Computed values

Y3Tl5 [Cmcm] (after r2SCAN structural relaxation, unit cell with b < a < c) was studied in HSE06, where its average Fermi velocity equals 5.73 ×10⁵ m/s. Within r2SCAN+rVV10, the reaction SiMe3(NMe2) → SiMe3* + NMe2* (SiMe3(NMe2) = (dimethylamino)trimethylsilane) on bare Cu(110) (1.08 nm² cell) is found to have a dTS(Si–N) of the bond cleaved in the reaction of 2.26 Å and a lower bound on the saddle-point imaginary frequency of 217 cm⁻¹. the dissociation of adsorbed AlCl into adsorbed Al and Cl on the Al-terminated RuAl(100) surface was studied in RPBE//rev-vdW-DF2, where its activation energy from the adsorbed reactant equals 0.22 eV and its saddle-point energy with respect to the gaseous reactant equals -0.86 eV. Within r2SCAN+rVV10 + transition-state theory with a kT/h prefactor, a Si dangling bond (backed by three Si, a centre of the Pb family) near the interface of SiO2 on strained Si0.75Ge0.25(110), lattice-matched in-plane to Si (0.9 Å into the Si0.75Ge0.25 from interface 1, total charge 0, reaction: Si• + H2 → Si-H + H) (remark: one path at one site in one model; the released atom ends up bonded, not free; the products have a lower arrangement; the same calculation in HSE06 missed its lab check) is found to have a log10 kr (s⁻¹, ZPE-corrected, T = 125 °C) of 6.8 and a log10 kr (s⁻¹, ZPE-corrected, T = 400 °C) of 9.5. Within PBEsol on r2SCAN+rVV10 geometries, an m-ZrO2 (-111) slab in vacuum (P21/c, 6 cation layers) (bare, doped with 1 Si for Zr per 44 Å² cell, dopants in the second cation layer) (remark: not checked against measurements) is found to have a solution energy with α-cristobalite consumed and monoclinic ZrO2 released of 1.880 eV per Si and a vacuum-level offset of the doped film minus that of the undoped film (dopant-side face relative to the opposite face) of -0.13 eV. Within r2SCAN+rVV10, polar orthorhombic (Pca21) Hf0.5Zr0.5O2 with Ti on 12.5% of the cation sites ((001) film at 0% biaxial strain, one quasi-random Hf14Zr14Ti4O64 cell) is found to have an effective CN of Ti of 6.0, a mean bond length around Ti of 2.010 Å, an effective CN of Hf of 6.7, a mean bond length around Hf of 2.126 Å, an effective CN of Zr of 6.7 and a mean bond length around Zr of 2.140 Å. Within PBEsol, CaPt2Ge2 [P4/nmm] (remark: not checked against measurements; the lattice has imaginary phonons at 295 K in one or more functionals) is found to have a ballistic-limit conductance per cross-sectional area, current crossing the (001) plane of 0.196 ×10¹⁵ S/m², a ballistic-limit conductance per cross-sectional area, current crossing the (100) plane of 0.709 ×10¹⁵ S/m², a ballistic-limit conductance per cross-sectional area, current crossing the (110) plane of 0.704 ×10¹⁵ S/m², a ballistic-limit conductance per cross-sectional area, current crossing the (101) plane of 0.661 ×10¹⁵ S/m², a ballistic-limit conductance per cross-sectional area, current crossing the (111) plane of 0.677 ×10¹⁵ S/m² and a mean ballistic G/A, averaged over all planes of 0.574 ×10¹⁵ S/m². Within transition-state theory on rev-vdW-DF2//r2SCAN+rVV10, tetrakis(dimethylamido)zirconium adsorbed on bare Co(0001) (0.84 nm² cell, gas at 10 Pa) (remark: this method missed its lab check on desorption; crowded by its periodic images) is found to have a log10 of the equilibrium fractional coverage by the intact molecule at 250 °C, ignoring reactions of 0.0. Within PBE0-D3(BJ) on r2SCAN+rVV10 geometries, the reaction Si-N + H2 → Si-H + H-N of one molecule with one Si-N bond in hydrogenated amorphous silicon carbonitride (SiCN:H) with 39% H (modelled as Si36N22C28H54) (at one 1.77 Å bond picked as typical, with the attacked Si bonded to 1 N and 3 C, and the leaving N to 3 Si at angles of 113° and 119° to the bond) (remark: the glass is a bond-switching model) is found to have a calculated gamma-point energy gap of the simulation cell before exposure to the molecule of 5.49 eV, a calculated zone-center band gap of the supercell with the intact molecule next to the reaction site of 5.61 eV and a calculated band gap Eg of the simulation cell (Γ point, product) of 5.48 eV. Within r2SCAN on r2SCAN+rVV10 geometries, one Ar atom in non-crystalline Ta2O5 (bottleneck geometry for a single cell: centre to nearest atom of the empty glass 1.9 Å, ring composition 5 Ta and 5 O, shortest guest–glass separation Ar···O 2.65 Å) (remark: not checked against measurements; a learned potential made the glass) is found to have an activation energy of permeability (peak of the lowest-barrier path across the glass, gas-phase reference) of 1.80 eV and an energy barrier for diffusion along the easiest path through the glass (highest point minus lowest-energy site) of 1.56 eV. dissociative electron attachment to gas-phase HfOI2 yielding O⁻ and HfI2 was studied in r2SCAN-D4//ωB97X-D3(BJ) (remark: not checked against measurements), where its thermochemical onset at 0 K equals 6.16 eV. Within PBE0-D3(BJ)//ωB97X-D3(BJ), the gas-phase ion-pair formation e⁻ + SnH2(NMe3) → SnH(NMe3)⁺ + H⁻ + e⁻ (remark: not checked against measurements) is found to have a thermochemical onset at 0 K of 7.94 eV. A Si atom (bonded to 2 N and 2 C) of intact adsorbed SiMe2(NMe2)2 on bare, unpassivated (100) TiN (adsorbed at an areal density of 0.86/nm²) was studied in r2SCAN+rVV10, where its d(Si–N) equals 1.79 Å, its shortest Si-C bond distance equals 1.86 Å, its longest Si–C bond length equals 1.88 Å and its vertical distance above the highest heavy atom of the adsorbate-free surface equals 3.2 Å. Within ωB97M-V//ωB97X-D3(BJ), the gas-phase dissociation IrCp(PF3)⁺ → IrCp⁺ + PF3 (remark: not checked against measurements) is found to have an E_diss at 0 K of 2.27 eV. Ru at the Σ11 (113)[1-10] symmetric tilt grain boundary in fcc Ir (areal solute density 1.17 atoms/nm²) was studied in PBEsol (remark: the same calculation in r2SCAN missed its lab check; the solute's site lies off the boundary plane), where its solute segregation energy from its most stable site in bulk Ir to the most favourable segregation site (negative for exothermic segregation) equals -0.01 eV. Within r2SCAN+rVV10 with spin–orbit coupling, silver atom replacing selenium in a free-standing 2H-MoSe2 monolayer (remark: such values missed their lab check) is found to have a (+/0) donor level above the valence band of 0.38 eV, a (+/0) donor level below the conduction band of 1.08 eV, a (+1/0) charge transition level relative to the vacuum level of -5.10 eV, a (0/-) acceptor level above the valence band of 1.22 eV, a (0/-) acceptor level below the conduction band of 0.24 eV and a (0/-1) charge transition level relative to the vacuum level of -4.26 eV. Within r2SCAN, wurtzite GaN with Er on 16.7% of the cation sites (stress-free, one quasi-random Ga40Er8N48 cell, lowest unconstrained path found for polarization reversal in 48 formula units) (remark: not checked against measurements) is found to have a ferroelectric switching barrier of 90.3 meV per formula unit. Within r2SCAN-D4//PBE0-D3(BJ), the gas-phase reaction [GaEt3]2 → 2 GaEt3 (remark: the dimer is a loose pair) is found to have a 298 K dissociation enthalpy of 29.6 kJ mol⁻¹. The etch step (*Si)2SiF2 → the surface without it + SiF2(g) (SiF2 leaving; once the site has reacted with 1 F2) on Si(100)-(2×1) passivated with one F per dimer atom (two per dimer) (1.18 nm² surface cell) was studied in r2SCAN+rVV10 (remark: the saddle may be that of another motion), where its Si-Si distance at the transition state (a bond that the reaction breaks, shorter of two) equals 3.98 Å, its Si-Si distance at the transition state (a bond that the reaction breaks, longer of two) equals 4.27 Å and its lower bound on the imaginary frequency of the first-order saddle point equals 53 cm⁻¹. Within harmonic transition-state theory on RPBE//rev-vdW-DF2, RhCl(PF3)2(a) → RhCl(PF3)(a) + PF3(a) on Rh(111) precovered with 6.4 × 10¹⁴ CH3/cm² (surface cell area 1.57 nm²) (remark: the barrier may be too high, as the path starts above the reactants' lowest state; may be too fast, as any rise to the separated fragments isn't counted) is found to have a log10 k_fwd (s⁻¹) at 200 °C of 2.4, a log10 k_fwd (s⁻¹) at 300 °C of 4.2, a log10 k_fwd (s⁻¹) at 400 °C of 5.5 and a base-10 logarithm of the reaction probability per incident gas molecule at 300 °C, if not blocked by the layer of -10.4. Within RPBE on r2SCAN geometries, Ga migration by the vacancy mechanism in NiSi [Pnma] (on Si's site, paired with a vacancy of Si, axes b < a < c, rich limits set by the pure elements or spontaneous vacancies, ignoring other compounds) (remark: the same calculation in r2SCAN missed its lab check; an upper bound; diffusion in real samples may be far faster) is found to have an activation energy of diffusion with equilibrium vacancies, Ni-rich of 1.97 eV and an activation energy of diffusion with equilibrium vacancies, Si-rich of 2.90 eV. Al-site Ru (Ru_Al) in GaAl7N8 [Cm] (ordered compound, not a random alloy, Wyckoff site 4b, 4 × N at d_avg = 1.89 Å) was studied in HSE06 (remark: less sure for a partly filled d or f shell; the host's gap may be too narrow), where its (-/2-) double acceptor level above the valence band equals 4.33 eV and its (-/2-) double acceptor level below the conduction band equals 0.90 eV. the gas-phase dissociative ionization e⁻ + WO(NMe2)2 → W(NMe2)2 + O⁺ + 2 e⁻ was studied in ωB97M-V//ωB97X-D3(BJ) (remark: not checked against measurements; a ground state's spin is unsure), where its thermochemical onset at 0 K equals 21.59 eV. Sc(C2H5)Br2(ads) → Sc(C2H4)Br2(ads) + H(ads) on Al3Sc(111) with mixed Al/Sc termination was studied in RPBE//rev-vdW-DF2 (remark: this method puts whole depositions too far uphill), where its energy of reaction with all species adsorbed separately equals 0.27 eV.